| Compound | Case | Functional | Remark | Result |
|---|---|---|---|---|
| mono-H-terminated Si(100)-(2×1) (one H bonded to each dimer atom) | etch step (*Si)SiH3 + *Si-H → *Si-*Si + SiH4(g), where the two that stay were already bonded before the step (SiH4 leaving, with a neighbour's H; once the site has reacted with 2 H2), A = 1.18 nm² per surface cell | HSE06-D3(BJ)//r²SCAN+rVV10 with a CCSD(T) cluster correction | r2SCAN+rVV10 missed its lab check on desorption; a better way to the gas may need less | energy change on desorption of the gaseous product 0.05 eV |
| a-SiO2 with F at an areal density of 4.1 × 10¹⁴ cm⁻² | etch step (*O)SiF3 + CH3F(g) → *OCH3 + SiF4(g) (CH3F breaking the last Si-O back bond; once the site has reacted with 1 HF), Si center with bond distances of 1.56, 1.57 and 1.57 Å to F and 1.61 Å to O before reaction, 1.61 Å bond cleaved, 1.45 nm² simulation cell | HSE06-D3(BJ)//r²SCAN+rVV10 | not checked against measurements; a better way to the gas may need less; one patch of a glass that a learned potential made; one site of one small amorphous model; the surface is metastable, as it has a lower form | E_des of the gaseous product 0.36 eV |
| hydroxylated monoclinic HfO2(-111) with 2.3×10¹⁴ cm⁻² terminal and 2.3×10¹⁴ cm⁻² bridging OH groups | reaction O-H* + (O)2Hf(NMe2)2* → (O)3Hf(NMe2)* + HNMe2 (later ligand exchange; following O-H* + Hf(NMe2)4 → O-Hf(NMe2)3* + HNMe2 and then O-H* + O-Hf(NMe2)3* → (O)2Hf(NMe2)2* + HNMe2; the grafted Hf is bonded to four O of the surface), lateral cell area of 1.31 nm² | HSE06-D3(BJ)//r²SCAN+rVV10 | not checked against measurements; may be largely strain | ΔE_des of the gaseous product 1.76 eV |
| Cl/Si(001)-(2×1) | reaction SiH4(g) + Cl* → SiH3* + HCl(g) (exchange with a surface group; the two bonds swap partners) at a surface Ge atom next to Si, lateral cell area of 2.36 nm² | ωB97M-V//r²SCAN+rVV10 | not checked against measurements; includes a rearrangement after desorption; other bonds change too | ΔE_des of the gaseous product -0.07 eV |
| amorphous Si3N4 substrate covered with NH2 at 4.3 per nm² and NH at 4.3 per nm² | etch step (*N)2SiF2 + HF(g) + H2O(g) → (*N)SiF3 + *NH + H2O(g) (HF breaking the Si-N back bond, with H2O as the proton's relay; once the site has reacted with 1 HF), Si center, neighbors before reaction F (1.59 Å), F (1.61 Å), N (1.73 Å) and N (1.75 Å), scission of the 1.73 Å bond, 1.16 nm² cell | HSE06-D3(BJ)//r²SCAN+rVV10 | not checked against measurements; a better way to the gas may need less; its edge-sharing tetrahedra may be unusually reactive; one patch of a glass that a learned potential made; one site of one small amorphous model; the surface is metastable, as it has a lower form | E_des of the gaseous product 0.53 eV |